Simulation summary

Task: estimate the DFT-r2SCAN result for TlIn30TcO32 (P4mm).
Answer: volume 18.3 Å³ per atom

Task: estimate the DFT-r2SCAN result for Hf4AsN4Te (Pmmm).
Answer: density 8.74 g/cm³, cohesive energy 6.52 eV/atom and states at Fermi level 0.19 per eV per atom

Task: estimate the PBE0 result for Li2Ca11Mg21Ga2O36 (P3m1).
Answer: calculated band gap 5.17 eV

Task: estimate the r²SCAN, against HSE06's band edges result for F on N's site in Be3Al4N6 (P63/mmc).
Answer: defect's donor level, below the conduction-band bottom 1.18 eV and depth of F's deepest level 1.18 eV

Task: estimate the r²SCAN+rVV10 result for CaMgSbCl (R-3m).
Answer: density 3.42 g/cm³, energy above competing phases 26 meV/atom and cohesive energy 3.61 eV/atom

Q: What does evGW0 give for SO3 (sulfuric anhydride) (R-3c)?
A: The calculated band gap is 4.17 eV.

Task: estimate the DFT-r2SCAN result for TaC (tantalum monocarbide) (I4/mmm).
Answer: density 13.94 g/cm³, energy above competing phases 427 meV/atom, cohesive energy 8.05 eV/atom and states at Fermi level 0.35 per eV per atom
In experiments on TaC (B1, Fm-3m), the cohesive energy is 1635 kJ/mol. In experiments on TaC (Fm-3m), the density is 14.48 g/cm³ (theoretical (fully dense)).

Task: estimate the r²SCAN+rVV10 result for La3IrC4 (C2/m).
Answer: density 7.65 g/cm³, energy above competing phases -7 meV/atom, cohesive energy 6.83 eV/atom and states at Fermi level 0.19 per eV per atom